Within HSE06, the (100) surface of Ga3NPAs [Imm2] (3.7 Å film) is found to have a surface energy σ of 0.48 J/m².
Ca3TeC3 [P-6m2] was studied in r²SCAN, where its median energy of optical transitions equals 5.092 eV.
The (11-20) face of CrRh3 intermetallic [P-6m2] (slab thickness = 8.0 Å) was studied in PBEsol, where its calculated Eg equals 0.00 eV.
barium zinc nitride (Ba4Zn4N) [I4/mmm] was studied in HSE06, where its DOS near EF (about ±0.4 eV) equals 0.623 states/eV per atom.
Within HSE06, a neutral Rh vacancy in Hf3Rh2NiGa3 intermetallic [P31m] (27-atom simulation cell) is found to have a DOS near EF (about ±0.4 eV) of 0.397 states/eV per atom.
Pd on the Sb site in Sb2Se2Te [R-3m] (1 of 14 replaced) was studied in LDA (remark: doubtful), where its total spin moment ms of the cell equals 0.004 μB and its maximum local spin moment equals 0.000 μB.
A neutral Zr vacancy in ZrIrIn5 intermetallic [P4/mmm] (28-atom simulation cell) was studied in r²SCAN, where its DOS near EF (about ±0.4 eV) equals 0.335 states/eV per atom.
An atomically thin sheet of NbS2F2 [P-1] (layer count 2) was studied in r2SCAN+D3(BJ)-ATM+SOC, where its ionization energy equals 5.67 eV.
Within r2SCAN+SOC, neutral In on the Ir site in Ti2Ir2In intermetallic [P4/mbm] (40-atom host supercell, chemical potentials taken from the elemental phases) is found to have a defect formation enthalpy ΔHf of 1.55 eV.
AlIn5Ga6O18 [P1] was studied in r²SCAN (remark: doubtful), where its direction-averaged hole mass mh (harmonic mean) equals 5.664 m0.
TiAg8 intermetallic [I4/mmm] was studied in HSE06 (remark: doubtful: the run may have ended in a false, metastable or unconverged electronic or spin state), where its DOS near EF (about ±0.4 eV) equals 0.394 states/eV per atom, its spin polarization P close to the Fermi level equals 25.52 % and its maximum local spin moment equals 1.566 μB.
Within LDA, In on the Al site in scandium aluminum silicide (ScAl2Si) [P4/mmm] (1 of 16 replaced) is found to have a DOS near EF (about ±0.4 eV) of 0.400 states/eV per atom.
The (11-20) face of strontium tantalum oxide (SrTa2O6) [P-31m] (slab thickness = 5.3 Å) was studied in r²SCAN, where its calculated Eg (direct) equals 4.937 eV. Measurements on bulk SrTa2O6 (orthorhombic, Pnma) find a band gap of 4.4 eV.
Within HSE06, the (10-10) surface of TaCrAlC [P63mc] (10.3 Å film) is found to have an electron work function of 4.33 eV.
Within r²SCAN, the (11-20) face of rubidium chromium vanadium chloride (RbCrVCl6) [P312] (slab thickness = 9.3 Å) is found to have a conduction band minimum below the vacuum level of 5.17 eV.
The (100) face of lead oxide (PbO2) [C2/m] (slab thickness = 7.8 Å) was studied in LDA (remark: doubtful: it includes the strain energy of another functional's geometry), where its surface energy σ equals 0.90 J/m².
Neutral Se on the Te site in In2Ga2Se3Te [Cm] (48-atom simulation cell) was studied in r2SCAN+D3(BJ), where its average outward breathing displacement of the defect's nearest neighbours equals -0.068 angstrom and its maximum host-atom displacement Δr_max equals 0.087 angstrom.
Within MACE-MPA-0 (machine-learned potential), the (100) face of Y2Rh2Zn intermetallic [Immm] (slab thickness = 10.2 Å) is found to have a surface energy σ of 1.25 J/m².
geikielite (MgTiO3) was studied in vdW-DF-cx, where its calculated max. energy gap near EF equals 3.661 eV and its calculated highest occupied to lowest unoccupied eigenvalue gap equals 3.661 eV. As measured, it has a band gap of 3.7 eV (geikielite).
Within r²SCAN, Tl on the Sn site (next to 2 Ge, 1 Si and 1 Sn) in ordered Sn0.375Ge0.375Si0.25 [Pm] (1 of 12 replaced) is found to have an energy of substitution of 1.07 eV.
Within WC, mixed-valence perovskite CsAuBr3(100) surface (slab thickness = 11.5 Å) is found to have a calculated Eg (direct) of 0.802 eV. Experimentally, bulk CsAuBr3 (I4/mmm) has a band gap of 1.6 eV.
A sheet of orthorhombic SiAs2 [Pbam] (2 layers) was studied in TASK, where its ionization energy equals 5.38 eV.
A neutral K vacancy (site 1 of 2) in K2TlSbCl6 [R3] (30-atom cell, from the pure elements) was studied in r2SCAN+D3(BJ), where its defect formation enthalpy ΔHf equals 4.33 eV.
Within BEEF-vdW, a neutral N vacancy (next to 2 In and 4 Sc) in scandium indium aluminum nitride (Sc3In2AlN6) [P2/m] (24-atom host supercell, chemical potentials taken from the elemental phases) (remark: doubtful: it includes the strain energy of another functional's geometry) is found to have a defect formation enthalpy ΔHf of 2.23 eV.